- CdZnSe2 in P3m1, no. 156, Bi substitutional on Se (next to 3 Cd and 1 Zn), substituted fraction x = 1/16: PET-OMat-S (machine-learned potential) substitution energy E_sub 2.61 eV
- Au4Cu in R-3m, no. 166, Ag substitutional on Au (next to 12 Au), substituted fraction x = 1/28: PET-OMat-S (machine-learned potential) substitution energy E_sub -0.21 eV
- Re2MoO9 in Cmmm, no. 65, P substitutional on O (site 4 of 4), substituted fraction x = 1/18: PBEsol substitution energy E_sub 6.96 eV
- HfZr2TiN2 in Amm2, no. 38, O substitutional on N (next to 2 Hf, 2 Ti and 2 Zr), substituted fraction x = 1/8: PBEsol substitution energy E_sub -1.45 eV
- BaSrCr2O6 in Fm-3m, no. 225, W substitutional on Cr, substituted fraction x = 1/8: PBEsol substitution energy E_sub -2.32 eV
- Al4Se3S in P3m1, Ge substituting for Al (site 3 of 4), 1 in 16: PET-OMat-S+D3(BJ) (machine-learned potential) substitution energy E_sub 1.17 eV
- HfPdSi in Pnma, no. 62, Ga substitutional on Si, substituted fraction x = 1/8: PBEsol substitution energy E_sub 0.92 eV
- Hf2ZrTa3N6 in P3m1, no. 156, P substitutional on N (site 6 of 6), substituted fraction x = 1/24: r2SCAN substitution energy E_sub 3.73 eV
- Mg3Au in P63/mmc, Cd substituting for Mg (11-fold site), under -0.8% of biaxial strain in the (0001) plane, 1 in 24: PET-OMAD-S (machine-learned potential) substitution energy E_sub 0.01 eV
- GeSi2N4 in P21/m, no. 11, C substitutional on N (site 3 of 4), substituted fraction x = 1/16: LDA (remark: doubtful: it includes the strain energy of another functional's geometry) substitution energy E_sub 3.86 eV
- MnBi2Se2Te2 in P1, no. 1, I substitutional on Se (next to 3 Bi), substituted fraction x = 1/8: r²SCAN+rVV10 (remark: doubtful: it includes the strain energy of another functional's geometry) substitution energy E_sub 0.69 eV
- MgInAlO4 in R3m, no. 160, Ge substitutional on Al, substituted fraction x = 1/4: PBEsol substitution energy E_sub 4.85 eV
- WMoN2 in Pmm2, O substituting for N (next to 2 Mo and 4 W), 1 in 16: PBEsol substitution energy E_sub -0.05 eV
- CaNiH3 in R-3m, no. 166, Ti substitutional on Ca, substituted fraction x = 1/7: SevenNet-l3i5 (machine-learned potential) substitution energy E_sub 1.58 eV
- Nb2CN in Pm, no. 6, B substitutional on C (site 1 of 3), substituted fraction x = 1/6: LAK (remark: doubtful: it includes the strain energy of another functional's geometry) substitution energy E_sub 0.04 eV
- MgZnSn4O10 in Amm2, no. 38, Sb substitutional on Sn (site 1 of 2), substituted fraction x = 1/12: r2SCAN (remark: doubtful: it includes the strain energy of another functional's geometry) substitution energy E_sub 1.83 eV